DFT results

When Si-terminated TiSi(210) (lattice constants b < c < a) with adsorbed SiI3N(CH3)2 is calculated with rev-vdW-DF2 (remark: this method missed its lab check), the adsorption energy ΔE_ads (exothermic negative) is -1.37 eV and the formation energy with respect to gaseous CH4, NH3, SiH4, HI and H2 is -2.03 eV.

When Mo(C6H6)2 adsorbed on Si-terminated hexagonal MoSi2(10-11) is calculated with RPBE//rev-vdW-DF2 (remark: the same calculation in rev-vdW-DF2 missed its lab check), the adsorption energy ΔE_ads (exothermic negative) is -0.24 eV and the formation energy (reference species: Mo(s), CH4(g), H2(g)) is 15.61 eV.

When HexSH adsorbed on amorphous SiO2 with 4.1 Si-CH3 per nm² (coverage 0.69 per nm², intact) is calculated with ωB97M-V//r²SCAN+rVV10 (remark: not checked against measurements; one small patch, and a learned potential made the glass), the adsorbate binding energy Eb (more negative = stronger binding) is -0.74 eV.

We ran r²SCAN+rVV10 on SiMe3(NHSiMe3) adsorbed on fluorinated monoclinic HfO2(001), with 7.6 bridging F per nm² (molecular adsorption, coverage 0.95 nm⁻²) (remark: not checked against measurements; one of several forms of this termination; the surface is metastable, as it has a lower form) and found that its adsorbate binding energy Eb (more negative = stronger binding) is -1.09 eV.

When TiI4/fluorinated α-Al2O3(0001) (15.3 bridging F nm⁻²) (molecular adsorption, coverage 0.73 nm⁻²) is calculated with HSE06-D3//r²SCAN+rVV10 (remark: not checked against measurements), the adsorbate binding energy Eb (more negative = stronger binding) is -0.78 eV.

We ran HSE06-D3//r²SCAN+rVV10 on atomic O adsorbed on fluorinated monoclinic ZrO2(-111), with 18.0 F per nm² (coverage of 0.75 × 10¹⁴ cm⁻²) (remark: not checked against measurements; the surface is metastable, as it has a lower form; a bond of the surface opens) and found that its adsorbate binding energy Eb (more negative = stronger binding) is -1.42 eV and its adsorption energy using one-half the total energy of free O2 as the zero is 1.30 eV.

We ran r²SCAN+rVV10//rev-vdW-DF2 on cyclo[C(CH2CH3)CH2CH2CH2CH] adsorbed on Ni-terminated δ-Ni2Si(100) (axes b < a < c) (remark: the same calculation in rev-vdW-DF2 missed its lab check) and found that its adsorption energy ΔE_ads (exothermic negative) is -1.88 eV and its formation energy with CH4(g) and H2(g) as reference states is 4.77 eV.

We ran ωB97M-V//r²SCAN+rVV10 on PH3 adsorbed on hydroxylated β-Ga2O3(010), with 5.8 terminal OH and 5.8 bridging OH per nm² (coverage 0.73 per nm², intact) (remark: not checked against measurements) and found that its adsorbate binding energy Eb (more negative = stronger binding) is -0.45 eV.

When SiMe4 adsorbed on 4H-SiC(0001), with one OH on each top Si atom (molecular adsorption, coverage 1.02 nm⁻²) is calculated with HSE06-D3//r²SCAN+rVV10 (remark: not checked against measurements; an idealized termination), the adsorbate binding energy Eb (more negative = stronger binding) is -0.40 eV.

We ran RPBE-D3//r²SCAN+rVV10 on ZrCp(NMe2)3 adsorbed on Si(110), with one H on each top Si atom (molecular adsorption, coverage 0.80 nm⁻²) (remark: not checked against measurements) and found that its adsorbate binding energy Eb (more negative = stronger binding) is -0.59 eV.

When adsorbed NH2 on fluorinated bixbyite-phase Y2O3(111) with a bridging F density of 3.1 nm⁻² (molecular adsorption, coverage 0.52 nm⁻²) is calculated with rev-vdW-DF2//r²SCAN+rVV10 (remark: not checked against measurements), the adsorbate binding energy Eb (more negative = stronger binding) is -0.94 eV.

We ran r²SCAN+rVV10 on Mo(NtBu)2(NMe2)2 adsorbed on amorphous Si3N4 with 4.3 NH2 and 4.3 NH per nm² (molecular adsorption, coverage 0.43 nm⁻²) (remark: not checked against measurements; partly dissociated, with a bond stretched by over 18%; one small patch, and a learned potential made the glass; the surface is metastable, as it has a lower form; a bond of the surface opens) and found that its adsorbate binding energy Eb (more negative = stronger binding) is -1.40 eV.

We ran vdW-DF2 on SiMe3(OEt) adsorbed on bare RuO2(110) (molecular adsorption, coverage 0.85 nm⁻²) (remark: the same calculation in r2SCAN+rVV10 missed its lab check) and found that its adsorbate binding energy Eb (more negative = stronger binding) is -1.39 eV.

We ran RPBE//rev-vdW-DF2 on CH3C(O)CHCCH2(ads) on PtSi(011) (b < a < c setting) with outermost Si layer (remark: the same calculation in rev-vdW-DF2 missed its lab check) and found that its adsorption energy ΔE_ads (exothermic negative) is -2.27 eV and its formation energy taking CH4(g), H2O(g) and H2(g) as reference states is 5.49 eV.

When PH3 on clean Ir(111) (molecular adsorption, coverage 0.98 nm⁻²) is calculated with r²SCAN+rVV10 (remark: this method missed its lab check; at best metastable, as a reacted form is lower in r2SCAN+rVV10), the adsorbate binding energy Eb (more negative = stronger binding) is -2.10 eV.

We ran r²SCAN+rVV10//rev-vdW-DF2 on adsorbed AlHI2 on Al/Rh-terminated RhAl(110) (remark: the same calculation in rev-vdW-DF2 missed its lab check; a bond is so stretched that an adsorbate may be little more than its pieces; some starts fell apart, so it may be short-lived) and found that its adsorption energy ΔE_ads (exothermic negative) is -3.45 eV and its formation energy (reference species: Al(s), HI(g), H2(g)) is -4.90 eV.

When SiF2 adsorbed on Si0.5Ge0.5(100)-(2×1), with one H on each dimer atom (coverage 0.82 per nm², intact) is calculated with RPBE-D3//r²SCAN+rVV10 (remark: not checked against measurements; one random arrangement of the alloy; at best metastable, as a reacted form is lower in r2SCAN+rVV10), the adsorbate binding energy Eb (more negative = stronger binding) is -0.31 eV.

When adsorbed SiH2Cl2 on clean anatase-TiO2(101) (molecular adsorption, coverage 0.86 nm⁻²) is calculated with r²SCAN+rVV10 (remark: not checked against measurements; at best metastable, as a reacted form is lower in r2SCAN+rVV10), the adsorbate binding energy Eb (more negative = stronger binding) is -0.74 eV.

We ran optB88-vdW//rev-vdW-DF2 on adsorbed SiBr2I2 on the Si termination of C49-TiSi2(021) (indexed with a < c < b) (remark: the same calculation in rev-vdW-DF2 missed its lab check; some starts fell apart, so it may be short-lived) and found that its adsorption energy ΔE_ads (exothermic negative) is -0.69 eV and its formation energy ΔEf with respect to gaseous HBr, SiH4, HI and H2 is -3.59 eV.

When atomic N adsorbed on TiN(111), with a full layer of O in the places of the next N, and H on one O in three (coverage of 1.08 × 10¹⁴ cm⁻²) is calculated with RPBE (remark: not checked against measurements; an idealized termination; a bond of the surface opens), the adsorbate binding energy Eb (more negative = stronger binding) is -5.40 eV and the adsorption energy using one-half the total energy of free N2 as the zero is -0.33 eV.

We ran HSE06-D3//r²SCAN+rVV10 on monomeric TMA on germanium(100)-(2×1) with one H atom on each dimer atom (molecular adsorption, coverage 0.78 nm⁻²) (remark: not checked against measurements; counts from the monomer, though the vapour can be largely dimers) and found that its adsorbate binding energy Eb (more negative = stronger binding) is -0.71 eV.

We ran RPBE//rev-vdW-DF2 on adsorbed NH3 on Rh(111) with preadsorbed Cl at 6.0 atoms/nm² (slab cell with a surface area of 1.01 nm²) (remark: the same calculation in rev-vdW-DF2 missed its lab check on clean surfaces) and found that its adsorption energy ΔE_ads (exothermic negative) is -0.76 eV and its E_ads − E_ads(clean surface), positive if weaker is -0.17 eV.

When HCl adsorbed on Al/Ni-terminated NiAl(110) precovered with 8.5 O per nm² (0.94 nm² cell) is calculated with rev-vdW-DF2 (remark: this method missed its lab check on clean surfaces), the adsorption energy ΔE_ads (exothermic negative) is -0.26 eV and the E_ads − E_ads(clean surface), positive if weaker is -0.03 eV.

We ran optB88-vdW//rev-vdW-DF2 on CH3NCH2 adsorbed on the Si-terminated NiSi2(111) surface (remark: the same calculation in rev-vdW-DF2 missed its lab check) and found that its adsorption energy ΔE_ads (exothermic negative) is -1.41 eV and its formation energy taking CH4(g), NH3(g) and H2(g) as reference states is 1.64 eV.